Calculated properties

| Formula | Symmetry | Functional | Remark | Energy relative to the P21/m structure [meV/atom] |
|---|---|---|---|---|
| NbW | Cmmm | PBEsol | doubtful: it includes the strain energy of another functional's geometry | 0.53 |
| Zr2N2O | C2/m | WC | doubtful: it includes the strain energy of another functional's geometry | -46.09 |
| B2 NiTi | Pm-3m | PW91 | doubtful: it includes the strain energy of another functional's geometry | 56.17 |
| WMo | R-3m | AM05 | doubtful: it includes the strain energy of another functional's geometry | 412.0 |
| MoAg | Pm-3m | PET-OMat-S (machine-learned potential) | - | 567.9 |
| MgCuO2 | I41/amd | MACE-MPA-0 (machine-learned potential) | - | 0.96 |
| α-MoO3 | Pnma | rev-vdW-DF2 | - | -0.07 |
| NaOH | Pbcm | r2SCAN+D4 | - | -9.95 |
| bismuth antimonide | R3m | r2SCAN+rVV10 | doubtful: it includes the strain energy of another functional's geometry | -19.60 |
| LiV2O4 | P2/m | PBEsol | doubtful: it includes the strain energy of another functional's geometry | -0.49 |
| 1T-molybdenum ditelluride | - | r2SCAN+rVV10 | doubtful: it includes the strain energy of another functional's geometry | 174.9 |
| AsP2 | Pa-3 | r2SCAN+rVV10 | doubtful: it includes the strain energy of another functional's geometry | -31.18 |